Computed values

monoclinic hafnium oxide, hydrogen–yttrium defect pair ($\mathrm{H_{i}}$–$\mathrm{Y_{Hf}}$), net spin moment: 1 μB for charge +1, 0 μB for charge 0 / DD-r2SCAN (remark: from an extrapolated curve; such values missed their lab check) / relaxation energy (charge +1, from the geometry of charge 0): 1.24 eV / Huang Rhys factor (charge +1, from the geometry of charge 0): 41
a-Si:H with C_H = 10 at.% (simulation cell: H$_{12}$Si$_{108}$), reaction Si-Si + HBr → Si-Br + H-Si of one molecule with one Si-Si bond, one bond chosen as typical (2.29 Å), attacked Si coordinated by 1 H and 3 Si, leaving Si by 4 Si, angles to the bond 103°, 113°, 123° / r2SCAN+rVV10 (remark: barely checked against measurements; a learned potential made the glass; probably about 0.2 eV too low, to judge by coupled cluster on molecules; next to no barrier is left with zero-point energy; the attacked bond doesn't fully break) / activation barrier (from the molecule's lowest state beside the bond): 0.03 eV
Ge(001)-2x1:H, reaction Si3H8(g) + H* → Si2H5* + SiH4(g) (exchange with a surface group; the molecule's Si atom gives one of its own H atoms to the leaving group, and takes the surface's) at a surface Ge atom, cell cross-section 2.56 nm² parallel to the surface / HSE06-D3(BJ)//r2SCAN+rVV10 (remark: not checked against measurements) / activation barrier (from the adsorbed state): 1.85 eV / transition-state energy (relative to the separated reactants): 1.16 eV / reverse barrier (from the adsorbed products): 2.10 eV / overall barrier (largest rise from any state to a later one, desorption included): 1.85 eV
aluminum nitride, hydrogen–vacancy defect pair ($\mathrm{H_{i}}$–$\mathrm{V_{N}}$), charge -1, C1 but nearly Cs symmetry, local vibrational mode: the 2nd highest of 3 / PBEsol at r2SCAN's lattice / harmonic wavenumber: 1284 cm-1
aluminum (space group Fm$\bar{3}$m), interstitial H paired with Si substituting for Al, 3.26 Å pair in a 108-site cell, 2 host atoms common to both first shells, H–Al coordination number 4 / RPBE on rescaled r2SCAN geometries (remark: not checked against measurements) / binding energy (positive if they attract): -0.011 eV
hydroxylated bixbyite In2O3(111), with 3.4 bridging OH per nm², F atom (bonded to In of the surface; accepting 2 H bonds from O) of reacted HF (split into F (on In) and H (on O)), coverage 0.56 per nm² / PBEsol ΔSCF on r2SCAN+rVV10 geometries (remark: its lab check passed, but had no case like this; other products may be lower) / core-level F 1s binding energy (from the vacuum level of the adsorbate-free surface, calibrated to one measured line): 687.86 eV
the reaction CH3OH* → CH3O* + H* on Ir(111) precovered with 2.9 PF3 per nm², 1.03 nm² cell / harmonic transition-state theory on rev-vdW-DF2 (remark: this method missed its lab check on clean surfaces' barriers; any barrier to entering the layer is left out) / log10 of the reaction probability per collision from the gas (300 °C, if the layer doesn't block it): -3.6
rhodium silicide (space group Pnma), interstitial silver diffusion, lattice parameters b < a < c / RPBE on r2SCAN geometries (remark: not checked against measurements) / migration barrier (along [010]): 0.90 eV / migration barrier (within the (100) plane): 1.44 eV / migration barrier (in all three dimensions): 1.55 eV / solution energy at the highest saddle (against bulk Ag): 4.70 eV / energy of the true interstitial above the lowest form, where it takes a host atom's site: 0.90 eV / migration barrier as a true interstitial, never resting on a host atom's site: 1.78 eV
HCl* on CsCl-structured RuSi(110), Ru/Si-terminated, precovered with 8.2 Cl nm⁻², 0.97 nm² of surface per periodic cell / RPBE//rev-vdW-DF2 (remark: the same calculation in rev-vdW-DF2 missed its lab check on clean surfaces; the surface itself rearranges; the layer has a lower arrangement that the search missed; the search may have missed a lower arrangement of the layer) / adsorption energy (negative if bound): -0.01 eV
shorted capacitor of wurtzite AlN (0001) on Pt(111) and under Ti-ended TiN(111), 8 cation planes thick, fcc Pt and rock-salt TiN strained to fit the film, abrupt single-domain model, polarized toward the top interface / r2SCAN+rVV10 (remark: not checked against measurements; an electrode reconstructed) / out-of-plane zero-field polarization of the structure in the film's middle (counted from the layered hexagonal structure): 132.5 μC/cm² / electric displacement field in the film's middle: 130.4 μC/cm² / out-of-plane strain in the film's middle (relative to the bulk at the same in-plane lattice): -0.3 %
Si-Si bond cleavage in Si(SiH$_3$)F$_2$-SiH$_3$ (a cluster model of silicon) by F⁻ in aqueous solution, no explicit water beyond the model, etchant concentration 1 mol·L⁻¹, associative mechanism / PBE0-D3(BJ)/SMD//B3LYP-D4 (remark: this method missed its lab check; no saddle was found, so a constrained structure stands in for it; with so few waters the separated reactants lie too high, so the etchant seems too reactive) / Gibbs energy of the first transition state relative to the separated reactants (Si-F forms, 25 °C): 19.7 kJ/mol / Gibbs energy of the second transition state relative to the separated reactants (Si-Si breaks, 25 °C): -13.5 kJ/mol
surface reaction between Zn(C$_2$H$_5$)$_2$* and WCl$_6$* giving Zn(C$_2$H$_5$)$_2$Cl* and WCl$_5$* on tungsten (110) / harmonic transition-state theory on rev-vdW-DF2 (remark: this method missed its lab check on barriers; a bond is so stretched that an adsorbate may be little more than its pieces; only an estimate, as no saddle converged) / log10 of the backward rate constant in s⁻¹ (300 °C, per site at unit coverages): -13.1